Computed values

| Compound | System | Method | Remark | Result |
|---|---|---|---|---|
| bare W(110) | reaction [C2H6N]* + HfI4 → I* + [C2H6N]HfI3 at a full inhibitor layer of bis(dimethylamino)dimethylsilane (bound by SiMe2(NMe2)2 → SiC4H12N* + C2H6N*; 1.3 per nm²), 1.48 nm² cell, gas at 10 Pa | transition-state theory on r2SCAN+rVV10 | not checked against measurements; an unconfirmed saddle; with estimated vibrations | log10(A / s⁻¹) for the reaction from the adsorbed state at 250 °C 12.1; lg(k/s⁻¹) for the reaction starting from the adsorbed state, 250 °C 5.4; log10 of the reaction probability per surface collision at 250 °C -7.9 |
| clean Cu(110) surface | reaction Ru(EtCp)2 → Ru(EtCp)* + EtCp* (Ru(EtCp)2 = bis(ethylcyclopentadienyl)ruthenium) at a full inhibitor layer of (dimethylamino)trimethylsilane (bound by SiMe3(NMe2) → SiC5H14N* + ½ H2; 1.9 per nm²), 10 Pa gas pressure, 1.08 nm² cell | transition-state theory on r2SCAN+rVV10 | not checked against measurements; a surface atom is drawn up, over an unknown barrier; from a constrained structure, not a true saddle; the inhibitors move aside, over an unknown barrier; with estimated vibrations | log10(A / s⁻¹) for the reaction from the adsorbed state at 250 °C 13.6; lg(k/s⁻¹) for the reaction starting from the adsorbed state, 250 °C -24.1 |